DFT results

When Si: the Si(001) surface with 1 C, 2 Cl and 1 Si added, structure a1eb27 is calculated with PBEsol, the total energy change from the initial state is -0.38 eV. When NiBe4Al [P63mc] is calculated with r²SCAN, the mass density is 3.73 g/cc, the formation energy ΔE_cp relative to the most competing phases is 25 meV atom⁻¹, the E_coh is 4.19 eV atom⁻¹ and the density of states at the Fermi level is 0.25 per eV per atom. We ran r²SCAN on CaRuP [P4/nmm] and found that its atomic volume is 18 Å3/atom. When FeGaO2Cl2 [No. 4] is calculated with r2SCAN+U, the mass density is 3.00 g/cc and the formation energy ΔE_cp relative to the most competing phases is 48 meV atom⁻¹.